DFT results

| compound | symmetry | system | functional | surface energy [J m⁻²] |
|---|---|---|---|---|
| AlCdSbTe | R3m, rhombohedral | (01-18)-oriented surface | r2SCAN+rVV10 | 0.55 |
| Ga2Pd3Ba | P6/mmm, hexagonal | (10-11)-oriented surface | r2SCAN | 1.05 |
| ZrSrP2 | R-3m, rhombohedral | (10-14)-oriented surface | r2SCAN | 0.62 |
| Ti3C2As | P63/mmc, hexagonal | (10-10)-oriented surface | PBEsol | 1.96 |
| Zr3Fe4Si4 | Immm | (012) surface | r2SCAN | 2.15 |
| Sr3ZnTa2O9 | P-3m1 | (10-10) surface | r2SCAN | 1.08 |
| InBi3S6 | P21/m, monoclinic | (201)-oriented surface | r2SCAN+rVV10 | 0.40 |
| pyroxene-type GaBiO3 | - | (010)-oriented surface | r2SCAN+rVV10 | 0.80 |
| GaCu2BO4 | I-4, tetragonal | (102)-oriented surface | r2SCAN | 0.81 |
| AlTi4 | Imma, orthorhombic | (013)-oriented surface | PBEsol | 2.07 |
| Pb2Tl2Te3 | C2/c, monoclinic | (111)-oriented surface | r2SCAN+rVV10 | 0.30 |
| PtIr2La6 | P-31m, trigonal | (2-1-12)-oriented surface | PBEsol | 0.82 |
| BaSrHfZrO6 | F-43m | (210) surface | r2SCAN | 1.47 |
| K2BrCl | R-3m, rhombohedral | (21-34)-oriented surface | r2SCAN+rVV10 | 0.29 |
| Ni2Zr4N | Fd-3m, cubic | (100)-oriented surface, no spin | r2SCAN | 2.16 |
| Cu2ZnSiSe2S2 | C2 | (210) surface | r2SCAN | 0.52 |